Calculations on Lu2CdSe4 (Fd-3m) with HSE06+D3 yield a mean atomic volume of 26.8 Å^3/atom. With r²SCAN, we obtain for Ba$_4$SnTeS$_4$ (P4/nmm) an E$_{form}$ of -1.98 eV per atom. With r²SCAN, we obtain for half-Heusler LuNiBi (F-43m) a bulk modulus of 93 GPa. Calculations on TaRhSi (Pnma) with GGA-PBE yield an E$_{form}$ of -0.84 eV per atom. Calculations on Cs2LiRuO4 (Cmc21) with r²SCAN yield a mean atomic volume of 19.4 Å^3/atom. With r²SCAN, we obtain for Pt$_2$Sb (I4/mmm) a magnetic moment per atom of 0.00 μ_B/atom. Calculations on VReB2 (Amm2) with r²SCAN yield an E$_{form}$ of -0.62 eV per atom. With r2SCAN+rVV10, we obtain for BiCuSe2 (P3m1) a bulk modulus of 68 GPa. With r²SCAN, we obtain for AlVO$_3$ (R$\bar{3}$) a largest local moment of 1.46 μ_B and a magnetic polarization J of 0.00 T. With r2SCAN+U with independent particles and HSE06's gap, at long wavelengths, we obtain for LiMnF$_4$ (P1) (gap: HSE06, wavelength: 589, thickness: 500) a long-wavelength refractive index (IPA) of 1.34 and an IPA birefringence Δn(0) in the static limit of 0.021. With r2SCAN+U, we obtain for Cu$_2$MnO$_3$ (Cm) a magnetic moment per atom of 0.50 μ_B/atom. With r²SCAN, we obtain for BaCo$_2$Se$_4$ (I4/m) an E$_{form}$ of -0.81 eV per atom. Calculations on NiRhF7 (C2/m) with r2SCAN+U yield a mean atomic volume of 14.9 Å^3/atom. With GGA-PBE, we obtain for TiTa (Pm$\bar{3}$m) a mean atomic volume of 17.5 Å^3/atom. Calculations on LaNiO3 (R-3c) (double counting: following, kelvin: 600) with PBEsol+DMFT at 600 K yield a magnetic-ion PDOS normalized to the total DOS at the poorer DMFT gap edge (0 when the gap is absent or determined by a wide band) of 14 %. Calculations on SnTe$_2$S$_6$ (R$\bar{3}$) with r2SCAN+rVV10 yield a mean atomic volume of 25.8 Å^3/atom.